{"formula": "HF2⁻ attack on a GeH2(SiH3)-SiH3 cluster representing SiGe with Ge–Si bond rupture in aqueous medium", "case": "with 3 extra water molecules treated explicitly, 1 mol L⁻¹ etchant, direct pathway involving no adduct", "xc": "PBE0-D3(BJ)/SMD//B3LYP-D4", "remark": "this method missed its lab check; the change with temperature is unreliable; ωB97M-V's barriers for Ge and SiGe are far above those from measured etch rates", "log10 of the pseudo-first-order Eyring rate constant per bond in s⁻¹ at 80 °C and 1 mol/L etchant": -12.9}
{"formula": "NH3 adsorbed on Mo(110) precovered with 8.9 Cl per nm²", "case": "1.12 nm² cell", "xc": "rev-vdW-DF2", "remark": "the layer rearranges into a higher form than its reference, and a lower one may exist", "Bader charge on the adsorbate (net) [e]": 0.10, "work-function difference between the surface with and without the adsorbate [eV]": 0.07, "upper end of the adsorbate's harmonic vibrational spectrum [cm-1]": 3392}
{"formula": "a-Si3N4 with 4.3 NH2/nm² and 4.3 NH/nm²", "case": "tricarbonyl(trimethylenemethane)ruthenium adsorbed on a full inhibitor layer of CF3COOH (bound by CF3COOH + NH2* → C2O2F3* + NH3; 3.4 per nm²), slab cell with a surface area of 1.16 nm²", "xc": "r2SCAN+rVV10", "remark": "not checked against measurements; one patch of a glass that a learned potential made; the slab has a lower form", "molecular adsorption energy (negative if bound) [eV]": -0.61}
{"formula": "nitrogen substituting for oxygen in amorphous InGaZnO4 with a low density of 4.75 g/cm³", "case": "O site with Ga–O = 1.83 Å and In–O = 2.10, 2.21 Å before defect formation", "xc": "HISS", "remark": "a learned potential made the glass; not checked against measurements, and a related check on crystals missed; one site in one model", "V_O filling energy per ½N2 (charge 0 vacant, -1 occupied, εF at the CBM, negative if energy is released) [eV]": 0.21, "V_O filling energy per ½N2 (charge +2 vacant, -1 occupied, εF at the CBM, negative if energy is released) [eV]": -1.73}
{"formula": "extra Li atom in organosilicate low-k glass (SiCOH) with one methyl group bonded to each Si", "case": "+1 charge state, average over supercells", "xc": "HSE06 on r2SCAN geometries", "remark": "not checked against measurements; the glass is a bond-switching model", "activation barrier for moving 10 Å from the ground-state site [eV]": 0.89}
{"formula": "diamond cubic Si", "sg": "Fd-3m, #227", "case": "As_i", "xc": "r2SCAN meta-GGA", "remark": "the spin is unsure; a lower state may be missing", "number of unpaired electrons in the +1 charge state": 0.0, "number of unpaired electrons in the 0 charge state": 1, "number of unpaired electrons in the -1 charge state": 0.0, "m_loc(As), q = 0, PAW-sphere projection [Bohr magnetons]": 0.16}
{"formula": "Al0.75Sc0.25N (wurtzite), In content 8.33% of cation sites", "case": "zero stress, one Al32Sc12In4N48 special quasirandom structure (SQS)", "xc": "r2SCAN+rVV10", "density [g/cm^3]": 3.776, "effective polar phonon frequency normal to the c axis [cm-1]": 605, "effective frequency of polar phonons polarised along c [cm-1]": 509}
{"formula": "CH2NCH* → CH2NC* + H* step on the Si-terminated IrSi(011) slab (axes b < a < c)", "xc": "rev-vdW-DF2", "remark": "this method missed its lab check", "intrinsic activation energy of the surface step, from the adsorbed reactant [eV]": 0.73}
{"formula": "one Ru atom on free-standing monolayer 1H-MoTe2 with two Te vacancies, one in each face and as close as they can be", "xc": "HSE06+rVV10 on r2SCAN+rVV10 geometries", "remark": "not checked against measurements; assumes that the spin changes freely; leaving the opening costs more", "activation energy for penetration of the sheet from the site where it lands [eV]": 0.38}
{"formula": "formation of surface-bound cyclopentadiene and H* from cyclo[CH2CH2CHCHCH]* on CoAl(110) terminated by both aluminum and cobalt", "xc": "RPBE//rev-vdW-DF2", "remark": "not checked against measurements", "ΔEr (each adsorbed species calculated separately) [eV]": -0.54}
{"formula": "gas-phase dissociative ionization e⁻ + SnMe3(CH2SiMe3) → SnMe2(CH2SiMe3)⁺ + CH3 + 2 e⁻", "xc": "ωB97M-V//ωB97X-D3(BJ)", "remark": "not checked against measurements", "0 K thermochemical threshold energy [eV]": 8.94}
{"formula": "amorphous In-Ga-Zn oxide (In:Ga:Zn = 5:1:6)", "case": "O atom (bonded to 2 In and 2 Zn; 2.74 Å from the defect) at an O vacancy (charge +2; the missing O was bonded to 1 In, 1 Ga and 2 Zn; nearest metals Zn at 2.0 Å, Ga at 2.1 Å, In at 2.3 Å, Zn at 2.8 Å and Zn at 3.0 Å)", "xc": "LAK on r2SCAN geometries", "remark": "such values missed their lab check; a learned potential made the glass", "C_Q(¹⁷O) [MHz]": 3.29}
{"formula": "formation of N(CH3)2* and SiH2* from SiH2N(CH3)2* on (021)-oriented C49-TiSi2 with silicon termination (axis convention a < c < b)", "xc": "r2SCAN+rVV10//rev-vdW-DF2", "remark": "the same calculation in rev-vdW-DF2 missed its lab check; no saddle was found on the path", "maximum energy along the proposed reaction path, relative to the adsorbed reactant [eV]": 0.30}
{"formula": "an interstitial O2 molecule in amorphous In-Ga-Zn oxide (In:Ga:Zn = 1:3:2)", "case": "at a site beside a void where it rests at charge 0 as a triplet O2 molecule, with O bonded to no metal, and O bonded to no metal", "xc": "HSE06 hybrid DFT", "remark": "a learned potential made the glass; not checked against measurements, and a related check on crystals missed; one site in one model", "trap depth Ec − Et (0/−2) [eV]": 0.46, "trap depth Ec − Et (0/−1) [eV]": 0.43, "trap depth Ec − Et (−1/−2) [eV]": 0.48}
{"formula": "bare NiAl(110)", "case": "O atom (bonded to C, and to 2 Al of the surface) of intact adsorbed acetone, coverage 1.08 per nm²", "xc": "PBEsol ΔSCF on r2SCAN+rVV10 geometries", "remark": "its lab check passed, but had no case like this", "BE(O 1s) relative to the Fermi edge with single-line experimental calibration [eV]": 531.37}
{"formula": "hydroxylated anatase TiO2(001), with 4.7 terminal OH per nm²", "case": "surface O atom (bonded to H and Ti, and to Zn of the adsorbate; donating an H bond to O; 0.1 Å below the adsorbate-free surface's top heavy atom) beside the adsorbed product of the step O-H* + ZnEt2 → O-ZnEt* + C2H6, coverage 0.78 per nm²", "xc": "r2SCAN ΔSCF on r2SCAN+rVV10 geometries", "remark": "its lab check passed, but had no case like this; the real surface's full reconstruction is left out; the product may have lower forms", "O 1s core-electron binding energy (CEBE) from the adsorbate-free substrate's vacuum level on a scale anchored to one measured line [eV]": 536.58, "ΔEB(O 1s) relative to the substrate line [eV]": 0.93, "initial-state O 1s chemical shift referenced to the substrate signal [eV]": 0.03, "O 1s XPS shift due to final-state effects, measured from the substrate's own peak [eV]": 0.90}
{"formula": "sphalerite-structure AlN:(Mg,Zr) with 25 at.% Mg and 25 at.% Zr relative to all cations", "case": "zero stress, one Al24Mg12Zr12N48 special quasirandom structure (SQS)", "xc": "r2SCAN+rVV10", "effective coordination number of N": 3.8, "average bond length of N [Å]": 1.977}
{"formula": "(0001) face of bare ruthenium", "case": "ordered monolayer of the sulfonic acid C8H18O3S (R-SO3H → RSO3* + ½ H2, R = octyl)", "xc": "BEEF-vdW on rev-vdW-DF2 geometries", "remark": "this kind of calculation missed its lab check", "packing density with the lowest energy per molecule among 3.17, 3.97 and 4.54 [molecules/nm²]": 3.97}
{"formula": "InGaZnO4 in the R3m structure with 6.25% H occupancy of the O positions (dopant density 3.1×10²¹ cm⁻³)", "case": "crystal with Ga and Zn in separate layers, periodic array of neutral dopants, site beside 1 Ga and 3 Zn, at the undoped r2SCAN lattice, no spin-orbit coupling", "xc": "HSE06 on r2SCAN geometries", "remark": "this method missed its lab check", "ΔEBM (pristine host, rigid-band model, equal electron density) [eV]": 2.012, "m*_opt (undoped host, rigid bands, same electron concentration) [m_e]": 0.637, "unscreened intraband plasma energy ħω_p of the dopant-free host with the Fermi level rigidly shifted to the same electron density [eV]": 2.58}
{"formula": "Mn + W system (two neutral atoms in free space)", "case": "lowest state found, φ defined by V(r) = (Z_1Z_2e²/4πε_0r)φ(r)", "xc": "scalar-relativistic r2SCAN", "remark": "not checked against measurements; lacks spin-orbit coupling, which matters here", "screening function φ(1 Å)": 0.00457, "screening function φ(1.1 Å)": 0.00290, "screening function φ(1.2 Å)": 0.00178, "screening function φ(1.3 Å)": 0.00105, "screening function φ(1.4 Å)": 0.000571, "screening function φ(1.5 Å)": 0.000280}
{"formula": "dissociative electron ionisation of isolated GaH2(PH3) (products: GaH2, PH3⁺, 2 e⁻)", "xc": "ωB97M-V//ωB97X-D3(BJ)", "remark": "not checked against measurements", "0 K thermochemical threshold energy [eV]": 10.23}
{"formula": "gas-phase reaction W(O)Et4 → W(O)Et3 + Et", "xc": "a collision-limit estimate on ωB97M(2)//PBE0-D3(BJ)", "remark": "not checked against measurements", "common logarithm of an upper bound on the high-pressure-limit rate constant in s⁻¹ at 200 °C": 0.5, "common logarithm of an upper bound on the high-pressure-limit rate constant in s⁻¹ at 300 °C": 4.1, "common logarithm of an upper bound on the high-pressure-limit rate constant in s⁻¹ at 400 °C": 6.7}
{"formula": "Al(CH3)3 adsorbed on the bare Cu2O(111) surface", "case": "adsorbed as the whole molecule, 0.81 per square nanometre", "xc": "ωB97M-V//r2SCAN+rVV10", "remark": "not checked against measurements; at best metastable, as a reacted form is lower in r2SCAN+rVV10", "binding energy relative to ½ Al2Me6(g) (negative = more stable than the free dimer) [eV]": -2.14}
{"formula": "Al on Pt's site in a stack of monoclinic HfO2(010) between Pt(111) electrodes", "case": "interface 1, electrode-side interfacial plane, coordination 1 O + 9 Pt, 9.4×10^13 cm^-2", "xc": "GGA-PBEsol", "remark": "one site in one model; only its sign was checked against measurements", "shift in electron barrier height (positive if the EWF increases) [eV]": -0.02}
{"formula": "HF-dosed fluorinated α-Al2O3(0001), 15.3 bridging F/nm² before dosing and 5.8 HF/nm² adsorbed", "case": "A = 1.37 nm² per surface cell", "xc": "HSE06//r2SCAN+rVV10", "remark": "a rebuilt layer, which a real surface needn't reach", "change in the vacuum level from the unmodified surface, with potentials aligned deep in the slab [eV]": 0.19}
{"formula": "alpha-Ga2O3", "case": "mean over all directions", "xc": "PBEsol (partly with r2SCAN force constants) + Boltzmann transport (3- and 4-phonon scattering)", "remark": "not checked against measurements", "κph at 300 K for monoisotopic material [W/m-K]": 15.4}
{"formula": "pseudomorphic Fe on Ru(0001)", "xc": "rev-vdW-DF2", "remark": "the same calculation in r2SCAN+rVV10 missed its lab check on wetting", "ΔE per atom for adding monolayer 1 from unstrained bulk metal (< 0 for wetting) [eV]": 0.16, "Δγ = (EML/sub − E_sub − N E_bulk)/A [J/m2]": 0.40, "mean adatom binding energy in the first ML, gas-phase atom reference (positive = bound) [eV]": 4.87, "first-monolayer subsurface energy relative to the surface overlayer, per atom (negative if burial is favoured) [eV]": 0.10}
{"formula": "shandite-type Rh3In2S2", "case": "r2SCAN-relaxed structure", "xc": "LAK", "a-axis ρ₀λ figure of merit in the constant-mean-free-path approximation [×10⁻¹⁶ Ω m²]": 20.1, "product of bulk resistivity and electron mean free path for current along c, with constant mean free path [×10⁻¹⁶ Ω m²]": 22.1, "ρ·λ (constant-MFP model, with ρ taken as 3/Tr σ) [×10⁻¹⁶ Ω m²]": 20.7}
{"formula": "formation of Si(OH)2(AsH2)(SiH3) and SiH4 from H2O and Si(OH)(AsH2)(SiH3)2 in aqueous solution", "case": "in pure water, 1 M undissociated molecules, continuum solvation only", "xc": "LC-ωPBE-D3(BJ)/SMD//B3LYP-D4", "remark": "checked against only a few measurements", "G(products) − G(reactants) at 25 °C [kJ mol⁻¹]": -91.2}
{"formula": "surface reaction CH3NHCCH2_ads → CH2CNHCH2_ads + H_ads on single-crystal Ni(111)", "xc": "RPBE//rev-vdW-DF2", "remark": "not checked against measurements", "ΔEr (each adsorbed species calculated separately) [eV]": 0.28}
{"formula": "methylated amorphous SiO2 (a model of SiOCH), with 2.8 Si-CH3 and 1.4 OH per nm²", "case": "(1-ethyl-1,4-cyclohexadiene)(ethylbenzene)ruthenium adsorbed on a full inhibitor layer of (dimethylamino)trimethylsilane (bound by SiMe3(NMe2) + H* → SiC3H9* + C2H7N; 0.7 per nm²), 1.45 nm² cell, gas at 10 Pa", "xc": "transition-state theory on rev-vdW-DF2//r2SCAN+rVV10", "remark": "not checked against measurements; crowded by its periodic images; one patch of a glass that a learned potential made; the slab may have a lower form; with estimated vibrations", "log10(θ) at adsorption-desorption equilibrium for the intact molecule, 250 °C, reactions ignored": -8.7}
{"formula": "initial intermediate in aqueous-phase Ga–As bond breaking by H3PO4 in the Ga(OH)2(H2O)–AsH2 cluster model of GaAs", "case": "2 further explicit waters, etchant at 1 mol/L, a path on which the metal first binds the new group; at this point: with the bond whole and a new group other than water on the metal", "xc": "B3LYP-D4/C-PCM", "r(Ga–As_leaving) [Å]": 2.410}